Calculated properties

According to hybrid DFT (HSE06), BeCd3Zn2Te6 (space group P1) has a computed largest energy gap near the Fermi level of 2.111 eV and a computed energy separation between the highest filled and lowest empty states of 2.111 eV.
At the DFT (r2SCAN) level, a (010)-oriented film of V4Ni2P3 (approximately 10 Å in thickness, {10-10}-oriented in the parent hexagonal frame, tantalum in place of the outermost vanadium) shows a DOS within ~0.2 eV of EF of 0.695 states/eV per atom.
According to DFT (r2SCAN), MgLaPd2Zn (100) (space group I-4m2, tetragonal) (8.0 Å thick) (remark: doubtful) has a DOS within ~0.2 eV of EF of 0.504 states/eV per atom.
According to DFT-LDA, CaO2 (001) (space group Immm, orthorhombic) (6.8 Å thick) has a VBM depth below vacuum of 3.92 eV.
At the HISS level, a 2D slab of SiSe (space group Cmc2_1, orthorhombic) (number of layers: 2) shows a computed minimum vertical band gap of 1.448 eV and a reciprocal of the direction-averaged inverse hole effective mass of 0.869 m_e.
According to r2SCAN+rVV10, a neutral scandium-on-rhodium antisite defect in ScRhCoIn (space group F-43m, cubic) (32-atom supercell, elemental reference states) has a ΔEf of 1.76 eV.
At the DFT (r2SCAN) level, lanthanum at the barium position in BaYIn2 (space group P4/mmm, tetragonal) (1 of 8 replaced) shows an energy of substitution of 0.14 eV.
At the DFT-LDA level, a neutral native nickel interstitial in Ni4Ag3In3 (space group P-3m1, trigonal) (30-atom supercell, elemental reference states) (remark: doubtful: it includes the strain energy of another functional's geometry) shows a ΔEf of -0.44 eV.
At the HISS level, Zr6N2O (001) (space group Pnnm, orthorhombic) (19.5 Å thick) shows a workfunction of 2.87 eV.
At the DFT (PBEsol) level, VNi2Si3 (space group P-4m2, tetragonal) shows a lattice constant a of 3.785 Å and a c-axis lattice parameter of 5.501 Å.
At the AM05 level, Ag4Cu (100) (space group P4/nmm, tetragonal) (11.4 Å thick) (remark: doubtful: it includes the strain energy of another functional's geometry) shows a surface energy of 1.32 J m⁻².
According to HSE03, Pd3Ni7 (100) (space group C2/m, monoclinic) (12.7 Å thick) has a magnetic moment of 0.73 μB/atom.
According to DFT (r2SCAN), ruthenium at the calcium position in α-CaF2 (1 of 8 replaced) (remark: doubtful: the run may have ended in a false, metastable or unconverged electronic or spin state) has an energy of substitution of 9.23 eV.
According to B3PW91, a neutral In-on-Ga antisite (site 1 of 4) in InGa4NAs4 (space group Cm) (30-atom cell) has a computed largest energy gap near the Fermi level of 0.502 eV and a computed energy separation between the highest filled and lowest empty states of 0.502 eV.
According to DFT (PBEsol), a (110)-oriented film of Rb3Bi (~10 Å thick) (remark: doubtful) has a workfunction of 2.62 eV.
At the DFT (r2SCAN) level, a neutral interstitial helium atom in Mg14InBi (space group P-6m2, hexagonal) (48-atom supercell, elemental reference states) shows a ΔEf of 1.81 eV.